Q: What does PBE0-D3(BJ)/SMD//B3LYP-D4 give for the H2SO4-aided reaction of Si(NHSiH3)2(OH)-NHSiH3 (SiN cluster model) with liquid water to break the Si-N bond (associative mechanism, 3 additional explicit waters, preformed etchant complex at 1 mol/L) (remark: this method missed its lab check; the change with temperature is unreliable; ωB97M-V's Si-N barriers are far below those from measured etch rates)?
A: The log10(k_Eyring/s⁻¹) per bond at 80 °C with 1 mol/L pre-associated etchant is 5.8 and the log10(k_Eyring/s⁻¹) per bond at 160 °C with 1 mol/L pre-associated etchant is 5.3.